With r²SCAN, we obtain for the (210) surface of NdN in Fm-3m (ending in half a plane of NdN over NdN) a work function of 2.79 eV. With r²SCAN, we obtain for the (0001) surface of Zr5NiSb3 in P63/mcm (ending in Zr2Ni over Zr3Sb3) a work function of 3.11 eV. Calculations on the (101) facet of MoTaW$_2$ in Immm (terminated by Mo over W) with r²SCAN yield a work function of 3.64 eV. Calculations on the (001) facet of GeMgPt$_5$ in P4/mmm (terminated by a half layer of Ge over 2 Pt) with r²SCAN yield a work function of 5.03 eV. With r²SCAN, we obtain for the (001) facet of NiPd$_4$Sc$_5$ in P4/mmm (terminated by Pd over Sc, Pd, Sc, Pd, Sc and Pd) a work function of 4.49 eV. Calculations on the (101) surface of Cu2PSe4 in I-42m (ending in Se over Cu) with r²SCAN yield a work function of 5.49 eV. When Ca (Fm-3m) is measured, the work function is 2.8 eV (average of many determinations). With r²SCAN, we obtain for the (100) surface of Ca in Im-3m (ending in Ca over Ca) a work function of 2.79 eV. With r²SCAN+rVV10, we obtain for the (001) facet of La$_6$S$_2$Se$_3$Si in C2/m (terminated by a half layer of S over La, Se and La) a work function of 3.17 eV. With r²SCAN, we obtain for the (101) facet of Ag$_4$Mg$_3$ in I4/mmm (terminated by a half layer of Mg over Mg and Ag) a work function of 3.68 eV. With r²SCAN, we obtain for the (100) facet of GdOSn in P4/nmm (terminated by GdOSn over GdOSn) a work function of 3.24 eV. With r²SCAN, we obtain for the (011) facet of CuF$_5$PdRb in Imma (terminated by a half layer of Cu over RbF$_2$) a work function of 5.03 eV. Calculations on the (001) facet of Cu$_2$Ge$_2$La in I4/mmm (terminated by Ge over 2 Cu) with r²SCAN yield a work function of 4.81 eV. Calculations on the (100) facet of AuGa$_4$Pt$_3$Sr$_2$ in P-4m2 (terminated by SrPt$_2$Ga$_2$ over SrPtAuGa$_2$) with r²SCAN yield a work function of 3.71 eV. With r²SCAN+rVV10, we obtain for the (0001) facet of C$_{18}$Sr in P-62m (terminated by 6 C over Sr) a work function of 3.52 eV. With r²SCAN, we obtain for the (10-10) facet of PSi$_2$Ti$_6$ in P-62m (terminated by Ti over Si) a work function of 4.02 eV. Calculations on the (100) facet of Ga$_4$Sm$_9$ in I4/m (terminated by Sm over Sm and SmGa) with r²SCAN yield a work function of 3.08 eV. Calculations on the (001) facet of NdSbSc in I4/mmm (terminated by Nd over Sb) with r²SCAN+rVV10 yield a work function of 2.57 eV. Calculations on the (101) facet of IrSiY in Pnma (terminated by Y$_2$Si over Ir) with r²SCAN yield a work function of 2.88 eV. With r²SCAN, we obtain for the (101) surface of ThCr2Ge2 in I4/mmm (ending in Ge over Cr) a work function of 4.69 eV. Calculations on the (001) facet of Ag$_3$F$_{12}$Sb in P-1 (terminated by a half layer of F over F and F) with r²SCAN yield a work function of 7.86 eV. With r²SCAN, we obtain for the (001) facet of Co$_5$LaP$_3$ in Cmcm (terminated by LaP over Co) a work function of 2.74 eV. Calculations on the (001) facet of Al$_2$Mo$_5$W in P-4m2 (terminated by Mo$_2$Al over W) with r²SCAN yield a work function of 4.67 eV. With r²SCAN, we obtain for the (0001) surface of Rh2Al5 in P63/mmc (ending in 3 Al over Rh4Al3) a work function of 3.86 eV. Calculations on the (101) facet of PSeTh in P4/nmm (terminated by Se over P) with r²SCAN yield a work function of 4.07 eV. Calculations on the (011) facet of Ir$_2$YZr$_3$ in Pmc2$_1$ (terminated by a half layer of YZrIr over Zr) with r²SCAN yield a work function of 3.24 eV. With r²SCAN, we obtain for the (001) facet of Mn$_5$SiTi$_6$ in Pmmn (terminated by 2 Ti over 2 Mn) a work function of 4.44 eV. Calculations on the (100) facet of C$_3$La$_2$Ni$_5$ in P4/mbm (terminated by Ni over La) with r²SCAN yield a work function of 3.15 eV. Calculations on the (100) facet of Cr$_3$Mn$_5$Ti$_4$ in Amm2 (terminated by 3 Mn over Ti) with r²SCAN yield a work function of 4.20 eV. Calculations on the (101) facet of tetragonal pentatungsten trisilicide (terminated by W over Si) with r²SCAN yield a work function of 4.68 eV. With r²SCAN, we obtain for the (110) facet of Ir$_2$NZr$_4$ in Fd-3m (terminated by Zr$_3$Ir$_2$N over Zr$_2$Ir) a work function of 3.44 eV. Calculations on the (101) facet of Al$_6$Fe$_6$Ti in Immm (terminated by TiFe$_2$Al$_2$ over 2 Al) with r²SCAN yield a work function of 4.40 eV. With r²SCAN, we obtain for the (10-10) facet of CoGa$_2$Hf$_6$ in P-62m (terminated by Hf over Ga) a work function of 4.06 eV.